Simulation summary

Formula & Symmetry & System & Method & Remark & Result \\
\hline
ordered Hf0.25Zr0.75P & No. 221 & neutral point defect C_i, 32-atom cell, μi = μi(pure element) & MACE-MPA-0 (machine-learned potential) & - & energy of formation 2.90 eV \\
Zr2Ir & I4/mcm & (101) surface, 4.3 Å film & PET-OMat-S (machine-learned potential) & - & E_surf 1.62 J/m2 \\
(110) MnAuAg surface & No. 107 & slab thickness = 4.7 Å & r2SCAN & - & E_surf 1.01 J/m2 \\
Zr3Zn4Se & No. 140 & point defect S_Se, 1 out of 4 & vdW-DF2 & - & density of states within about 0.4 eV of the Fermi energy 0.506 states/eV per atom \\
L12 titanium trialuminide & No. 221 & point defect Mg_Ti, 1 out of 8 & PET-OMat-S (machine-learned potential) & - & energy of substitution 1.53 eV \\
IrCu & - & (110) film, about 8 Å thick ({110} on the underlying tetragonal axes), with Ru for the outermost Cu & PBEsol & - & mean nearest-neighbor separation 2.518 Å; thickness between the outermost atoms 5.794 Å; nearest-neighbour separation between a substitutional atom and the host film 2.539 Å \\
CaPd4Ga6 & No. 187 & point defect Ni_Pd (9-fold site), 1 out of 12 & PBEsol & - & energy of substitution 0.33 eV \\
(010) TiCoNi2Al2 surface & No. 65 & slab thickness = 6.2 Å & HISS & - & calculated band gap 0.00 eV \\
(101) Zr4NiCu surface & No. 124 & slab thickness = 8.0 Å & MS0 & - & density of states within about 0.2 eV of the Fermi energy 1.209 states/eV per atom \\
Ta4NbV3C4 & P3m1 & neutral Ta vacancy (site 3 of 4), 48-atom cell, from the pure elements & PET-OMat-S (machine-learned potential) & - & energy of formation 4.46 eV \\
(010) ScCr2Te4 surface & No. 12 & slab thickness = 9.9 Å & r2SCAN & - & total magnetic moment per atom 1.00 μ_B/atom \\
WMo2Se4Te2 & No. 8 & sheet, layer count 1 & LDA & doubtful: it includes the strain energy of another functional's geometry & E_f -0.39 eV atom⁻¹ \\
Mg3Y3Au2Ga & No. 189 & neutral point defect Au_Y, 27-atom cell, μi = μi(pure element) & PBEsol & - & energy of formation 1.16 eV \\
(100) CsK2AsO4 surface & No. 121 & slab thickness = 6.4 Å & HSE03 & - & VBM depth below vacuum 5.13 eV \\
Cu7Al & No. 225 & point defect Pb_Al, 1 out of 4 & HSEsol & - & density of states within about 0.4 eV of the Fermi energy 0.210 states/eV per atom \\
In5P2As2Sb & Cm & (010) surface, 8.6 Å film & PBEsol+D3 & - & VBM depth below vacuum 4.89 eV \\
TlFeBr4 & Pnna & (001) surface, 10.1 Å film & r2SCAN & not the ground state & max. atomic spin moment ms 3.856 Bohr magnetons \\
ZrTa2WC4 & No. 12 & - & PET-OMat-S (machine-learned potential) & - & B0 300 GPa \\
BaSrAu4 & P6/mmm & (11-20) surface, 7.1 Å film & r2SCAN & - & work function φ 3.20 eV \\
HfZr2TiN4 & C2/m & - & PBEsol & - & density of states within about 0.2 eV of the Fermi energy 0.357 states/eV per atom; polycrystalline shear modulus in the Voigt-Reuss-Hill approximation 162.1 GPa; E_VRH 405.9 GPa; polycrystalline Poisson's ratio ν (Hill average) 0.252; vL (polycrystal) 7.504 km/s; isotropic aggregate VS 4.322 km/s \\
BaSnNb2O8 & C2/m & (100) surface, 9.0 Å film & LDA & - & VBM depth below vacuum 5.91 eV \\
Fe6Co3PtNi2 & Imm2 & neutral Co-on-Ni antisite (next to 4 Co and 8 Fe), 36-atom cell & r2SCAN & - & density of states within about 0.4 eV of the Fermi energy 0.797 states/eV per atom; DOS spin polarization near EF -66.92 %; total magnetic moment per cell 72.25 Bohr magnetons; max. atomic spin moment ms 2.922 Bohr magnetons \\
Sc3AuAl2 & No. 123 & - & PET-OMat-S (machine-learned potential) & - & C44 70.31 GPa; polycrystalline Poisson's ratio ν (Hill average) 0.326; vL (polycrystal) 4.760 km/s; isotropic aggregate VS 2.419 km/s; θD from elastic constants 299.7 K \\
diiron trioxide (Fe2O3) & No. 167 & point defect Co_Fe, 1 out of 16 & r2SCAN & - & a-axis lattice constant 4.921 Å; lattice parameter c 13.46 Å; average distance from the impurity site to the 6 nearest atoms 1.926 Å; lattice volume change on a per-atom basis 8.904 % \\